Simulation summary

With RPBE//r²SCAN+rVV10, we obtain for the etch step HF(g) → F (on 2 Cu) + H (on 2 Cu) (HF breaking its H-F bond) on bare Cu(100) (1.01 nm² cell) (remark: not checked against measurements) an activation barrier (from the adsorbed state) of 0.78 eV, a transition-state energy (relative to the separated reactants) of 0.81 eV, a reverse barrier of 0.76 eV and an overall barrier (largest rise from any state to a later one) of 0.81 eV.

Calculations on a shorted capacitor of tetragonal (P4mm) PbZr0.5Ti0.5O3 (001) between Al(001) electrodes (17 cation planes thick, ending in PbO, ordered alloy, fcc Al strained to fit the film, abrupt single-domain model, planes counted from the interface that the polarization points away from) with r²SCAN+rVV10 (remark: not checked against measurements; an electrode reconstructed) yield an out-of-plane polar cation-anion offset in cation plane 7 of 0.45 Å, an out-of-plane polar cation-anion offset in cation plane 8 of 0.34 Å, an out-of-plane polar cation-anion offset in cation plane 9 of 0.45 Å, an out-of-plane polar cation-anion offset in cation plane 10 of 0.34 Å, an out-of-plane polar cation-anion offset in cation plane 11 of 0.45 Å and an out-of-plane polar cation-anion offset in cation plane 12 of 0.34 Å.

With PBE0-D3(BJ)//ωB97X-D3(BJ), we obtain for the gas-phase dissociative electron attachment e⁻ + PH2(OSiMe3) → PH2 + OSiMe3⁻ (remark: not checked against measurements) a thermochemical threshold energy at 0 K of 1.06 eV.

With r²SCAN+rVV10, we obtain for the reaction Si-O + HF → Si-F + H-O of one molecule with one Si-O bond in Si40O40N18C10H14 model of amorphous SiOCN with 11 at.% hydrogen (at one 1.65 Å bond picked for a low transition state, with the attacked Si bonded to 1 O, 2 N and 1 C, and the leaving O to 2 Si at an angle of 121° to the bond, at the transition state) (remark: the glass is a bond-switching model; the highest of 2 saddles) an imaginary wavenumber with the rest of the glass held still of 492 cm-1, a distance from the attacked Si to the leaving O of 1.80 Å, a distance from the attacked Si to the molecule's F of 2.06 Å, a distance from the molecule's F to the transferred H of 1.22 Å and a distance from the leaving O to the transferred H of 1.16 Å.

With optB88-vdW//rev-vdW-DF2, we obtain for the reaction CH3Cl* → CH3* + Cl* on Si-terminated ZrSi2(021) (axes c < a < b) (remark: not checked against measurements) a reaction energy (each species adsorbed separately) of -2.37 eV.

With LDA, we obtain for polar o-ZrO2 with 12.5% of the cations replaced by Ti ((001) thin film under +2% epitaxial strain, equal biaxial, one Zr28Ti4O64 SQS supercell, single-domain, Cartesian 1 along the longest lattice vector of the polar cell, 3 along +P with fluorite as the zero of polarization) (remark: not checked against measurements) an elastic constant C44 of 75 GPa, an elastic constant C55 of 54 GPa and an elastic constant C66 of 96 GPa.

Calculations on (Al, Cl) co-doped rutile TiO2 with 1 Al replacing Ti and 1 Cl replacing O in 8 formula units (lowest-energy configuration found, relaxed to zero stress, space group Cm, parent rutile axes with a ≤ b) with PBEsol (remark: the same calculation in r2SCAN+rVV10 missed its lab check; the cell is polar, so this may be a frozen ferroelectric's response; undoped rutile TiO2 comes out much too soft) yield a soft-mode frequency along a of 62 cm-1, a soft-mode frequency along b of 62 cm-1, a soft-mode frequency along c of 123 cm-1, a soft-mode share of the ionic permittivity along a of 0.31, a soft-mode share of the ionic permittivity along b of 0.31 and a soft-mode share of the ionic permittivity along c of 0.26.

Calculations on an O atom (in C5H9O2; bonded to C, and to Si of the surface; accepting an H bond from O) of reacted acetylacetone (enol) (turned into C5H9O2 (with H from the slab, on Si)) on Si(100)-(2×1), with one H on each dimer atom (coverage 0.85 per nm²) with PBEsol ΔSCF on r²SCAN+rVV10 geometries (remark: not checked against measurements; other products may be lower) yield a core-level O 1s binding-energy shift (relative to O bonded to C in gaseous Hacac) of -0.91 eV.

Calculations on B2 ScRu (Pm-3m) (r2SCAN-optimized geometry) with LAK + Boltzmann transport with a constant relaxation time (remark: the same calculation in r2SCAN missed its lab check on Hall coefficients for a constant mean free path) yield an ordinary weak-field Hall coefficient at 295 K (negative if electron-like) of 0.477 ×10⁻¹⁰ m³/C.

Calculations on the gas-phase dissociation AlMe(OSiH3) → AlMe + SiH3O with r²SCAN-D4//ωB97X-D3(BJ) (remark: not checked against measurements) yield a bond dissociation energy at 0 K of 4.39 eV.

With RPBE on rescaled rev-vdW-DF2 geometries, we obtain for the O_Al defect in the topmost plane of the Al-terminated (110) surface of Al3Ti (O displaced from the lattice site after relaxation) (remark: the same calculation in rev-vdW-DF2 missed its lab check on pure metals) a substitution energy (O taken from gaseous H2O minus H2, Al returned to solid Al) of -0.16 eV and a segregation energy (from the like site 5.4 Å deep, negative if this site is favored) of -2.05 eV.

Calculations on Janus WSSe (S-W-Se from bottom to top) on monolayer MoSe2 with AbA CaC stacking (site order bottom to top, uppercase = anion, coherently strained layers) with rev-vdW-DF2 with spin-orbit coupling (remark: not checked against measurements) yield a valence band maximum relative to the vacuum above (at K) of -4.674 eV, a share of the valence band maximum on layer 1 from the bottom of 99 %, a share of the valence band maximum on layer 2 from the bottom of 1 %, a conduction band minimum relative to the vacuum above (at K) of -3.721 eV, a share of the conduction band minimum on layer 1 from the bottom of 0.00 % and a share of the conduction band minimum on layer 2 from the bottom of 100 %.

Calculations on the reaction OH* + Hacac → acac* + H2O (Hacac = acetylacetone (enol)) on TiN(111) surface with a full O monolayer at bulk-continuation N sites, one in three O present as O-H (0.93 nm² supercell, gas pressure 10 Pa) with transition-state theory on rev-vdW-DF2//r²SCAN+rVV10 (remark: this method missed its lab check on sticking probabilities; a higher saddle may lie on the way) yield a Arrhenius activation energy of the reaction from the adsorbed state (250 °C) of 3.03 eV, a log10 of the rate constant of the reaction from the adsorbed state in s⁻¹ (250 °C) of -15.9, a log10 of the reverse rate constant in s⁻¹ (250 °C) of -6.2 and a log10 of the reaction probability per collision (250 °C) of -25.7.

With a collision-limit estimate on CCSD(T)//PBE0-D3(BJ), we obtain for the gas-phase reaction [Cu(OtBu)]2 → 2 Cu(OtBu) (remark: not checked against measurements) a log10 of an upper bound on the high-pressure rate constant in s⁻¹ (200 °C) of -8.9, a log10 of an upper bound on the high-pressure rate constant in s⁻¹ (300 °C) of -3.9 and a log10 of an upper bound on the high-pressure rate constant in s⁻¹ (400 °C) of -0.5.

Calculations on gaseous MoEtCl3 (name: trichloro(ethyl)molybdenum) with ωB97M-V without VV10//ωB97X-D3(BJ) (remark: not checked against measurements) yield a mean static electronic polarizability of 16.8 Å³.

Calculations on the 6-cation-layer rutile (P42/mnm) TiO2(100) slab in vacuum (2×2 supercell, 2 × (O adsorbed as peroxide) per 54 Å² cell on each surface) with one-shot HSE06 on r²SCAN+rVV10 orbitals and geometries (remark: not checked against measurements; these methods wrongly put other TiO2 phases below rutile) yield an energy relative to the bulk rutile (P42/mnm) phase and free O2 at 0 K of 318.2 meV per cation.

With rev-vdW-DF2, we obtain for bond scission in Mo(NH2)(CO)2* to give Mo(CO)2* and NH2* on a β-Mo2N(001) slab terminated by Mo and N atoms (remark: this method puts whole depositions too far uphill; the surface itself rearranges) a reaction energy (each species adsorbed separately) of 0.29 eV.

Calculations on initially clean Pd(110) after adsorption of 4.7 Cl atoms per nm² (in-plane supercell area: 0.86 nm2) with r²SCAN+rVV10 (remark: its electronic state is in doubt; r2SCAN+rVV10's magnetism here may be an artefact) yield a mean Bader charge (added Cl bonded to 2 Pd) of -0.42 e and a mean Cl-Pd bond length (added Cl bonded to 2 Pd) of 2.400 Å.

With PBEsol on r²SCAN geometries, we obtain for F on O's site (2.1 Å into the monoclinic HfO2(010) from the electrode's outer plane; nearest its centre are F at 0.0 Å, Hf at 2.1 Å and Ti at 2.2 Å) in a stack of m-HfO2(010) with TiN(001) top and bottom electrodes (remark: atoms' shifts narrowly missed their lab check; one small model of the interface; the stack has a lower, rebuilt form; includes a wider rearrangement of the stack; atoms move off their sites) an initial-state O 1s binding-energy shift caused by the defect (one atom 3.4 Å from the defect's centre) of 0.19 eV, an initial-state O 1s binding-energy shift caused by the defect (one atom 3.5 Å from the defect's centre) of -0.03 eV, an initial-state Ti 2p binding-energy shift caused by the defect (one atom 3.5 Å from the defect's centre) of 0.02 eV and an initial-state Ti 2p binding-energy shift caused by the defect (one atom 3.6 Å from the defect's centre) of -0.03 eV.

Calculations on the O interstitial at a (131) twin boundary in C54-phase TiSi2 (1.37 nm⁻² solute, setting a < b < c) with RPBE (remark: not checked against measurements) yield a segregation energy from the same sort of site in bulk TiSi2 (negative if bound) (most stable site) of -1.07 eV.

Calculations on gas-phase Rh(O)H2 fragmenting into RhH2 and atomic oxygen with CCSD(T)//ωB97X-D3(BJ) (remark: not checked against measurements; some of this molecule's thresholds have a large triples correction) yield a bond dissociation energy at 0 K of 3.49 eV.

Calculations on Zr-Al divacancy in Zr3Al (Pm-3m) with r2SCAN (remark: not checked against measurements; a lower path may exist) yield a migration volume of 3.2 Å³, a Vineyard attempt frequency of 17 THz and a magnitude of the saddle's imaginary frequency of 4.1 THz.

Calculations on t-ZrO2 (space group P42/nmc) co-doped with 12.5% Gd and 6.25% Ge on cation sites plus 3.12% compensating V_O per O site (fully relaxed, single Zr26Gd4Ge2O62 SQS) with r2SCAN (remark: not checked against measurements) yield a shortest edge of the pseudocubic cell of 5.122 Å, a middle edge of the pseudocubic cell of 5.167 Å and a longest edge of the pseudocubic cell of 5.185 Å.

With rev-vdW-DF2, we obtain for the OH adsorbate on Ir(111) precovered with ethylcyclopentadienyl at an areal density of 1.9 nm⁻² (periodic surface cell of 1.61 square nanometres) (remark: this method missed its lab check on clean surfaces) a formation energy (against H2O(g) and H2(g)) of 0.15 eV.

Calculations on bis(ethylcyclopentadienyl)ruthenium adsorbed on a full inhibitor layer of acetylacetone (enol) (bound by Hacac + OH* → C5H7O2* + H2O; 2.8 per nm²) on wurtzite CoO(0001) with 5.7 bridging OH per nm² (a model of cobalt's native oxide) (1.40 nm² cell) with transition-state theory on rev-vdW-DF2//r²SCAN+rVV10 (remark: not checked against measurements; this method nearly closes the oxide's gap; with estimated vibrations) yield a Arrhenius activation energy of molecular desorption (250 °C) of 0.58 eV, a log10 of the rate constant of molecular desorption in s⁻¹ (150 °C) of 11.4 and a log10 of the rate constant of molecular desorption in s⁻¹ (250 °C) of 12.7.

With scalar-relativistic r²SCAN, we obtain for an isolated pair of neutral Be and Cu atoms (lowest electronic state found, the interaction energy over the bare nuclei's repulsion) (remark: not checked against measurements) a screening function (0.35 Å apart) of 0.137, a screening function (0.4 Å apart) of 0.112, a screening function (0.45 Å apart) of 0.0927, a screening function (0.5 Å apart) of 0.0768, a screening function (0.6 Å apart) of 0.0518 and a screening function (0.7 Å apart) of 0.0343.

Calculations on the reaction CHCHCHCC* → CHCHCH* + C2* on Ni/Si-terminated NiSi(111) with harmonic transition-state theory on r²SCAN+rVV10//rev-vdW-DF2 (remark: the same calculation in rev-vdW-DF2 missed its lab check on barriers) yield a log10 of the forward rate constant in s⁻¹ (200 °C) of -2.4, a log10 of the forward rate constant in s⁻¹ (300 °C) of 0.2, a log10 of the forward rate constant in s⁻¹ (400 °C) of 2.1 and a log10 of the backward rate constant in s⁻¹ (300 °C, per site at unit coverages) of -1.6.

Calculations on a Zn atom (bonded to 4 O; to 5 O without the defect; 2.19 Å from the defect) at interstitial H (charge -1; as a hydroxyl; nearest metals Zn at 2.2 Å, Zn at 2.4 Å, Zn at 2.4 Å, In at 2.6 Å and Zn at 2.7 Å) in non-crystalline In-Zn oxide of metal composition In:Zn = 1:3 with r2SCAN (remark: not checked against measurements; a learned potential made the glass; it may ionize in a larger cell; metals trap two of the electrons, and in HSE06 such forms are almost never as stable as charge +1; includes a lasting rearrangement of the glass; without the cell's charged background, about 0.2 eV higher per unit of positive charge; with the core hole its sign may differ) yield an initial-state Zn 1s binding-energy shift (relative to its element's mean in the defect-free film) of 0.39 eV and an initial-state Zn 1s binding-energy shift (relative to the same atom without the defect) of 0.55 eV.

Calculations on Co on Al's site in CuAu-ordered GaAlAs2 (P-4m2) (an ordered alloy, with the pure elements as reservoirs) with r²SCAN with HSE06 band edges (remark: not checked against measurements) yield a formation energy with Fermi level in mid gap of 1.72 eV and a most stable charge with Fermi level in mid gap of -1 e.

Calculations on the extrinsic stacking fault on (0001) in InP (P63mc) with PBEsol on r²SCAN geometries yield a step in an electron's potential energy across the fault (going towards the cation face) of -0.031 eV.

With transition-state theory on r²SCAN+rVV10, we obtain for the reaction HfCl4 → HfCl3* + Cl* at a full inhibitor layer of benzotriazole (bound by benzotriazole → C6H5N3*; 2.0 per nm²), less one molecule per cell, on clean (110) facet of W (1.48 nm² supercell, gas pressure 10 Pa) (remark: not checked against measurements; with estimated vibrations) a Arrhenius activation energy of the reaction from the adsorbed state (250 °C) of 0.50 eV, a log10 of the prefactor of the reaction from the adsorbed state in s⁻¹ (250 °C) of 13.1, a log10 of the rate constant of the reaction from the adsorbed state in s⁻¹ (250 °C) of 8.3, a log10 of the reverse rate constant in s⁻¹ (250 °C) of 12.1 and a log10 of the forward rate per site in s⁻¹, ignoring the reverse reaction (250 °C) of 4.1.

With LAK on r²SCAN geometries, we obtain for an In atom (with a share of the trapped electrons; neighbours O at 2.21, 2.24, 2.27, 2.37, 2.39 and 2.41 Å; nearest metal In at 2.86 Å; 3.55 Å from the defect) at an O vacancy holding one H (charge -1; as H on metal; the missing O was bonded to 2 In and 1 Zn; nearest metals In at 2.0 Å, Zn at 2.3 Å, In at 2.5 Å, Ga at 2.8 Å and Ga at 3.4 Å) in amorphous In-Ga-Zn oxide (In:Ga:Zn = 3:2:1) (remark: such values missed their lab check, which had only other elements; a learned potential made the glass; it may ionize in a larger cell; metals trap two of the electrons, and in HSE06 such forms are almost never as stable as charge +1; the sign means little, as η is near 1) a quadrupole coupling C_Q of ¹¹⁵In of 149 MHz and a field-gradient asymmetry η of 0.97.